According to LAK on r2SCAN geometries, an O atom (bonded to 2 In and 1 Zn at 1.97 to 2.15 Å) in amorphous InGaZnO4 with a low mass density of 5.53 g cm⁻³ (defect-free quenched configuration #1) (remark: such values missed their lab check; a learned potential made the glass) has a quadrupole coupling C_Q of ¹⁷O of 5.47 MHz.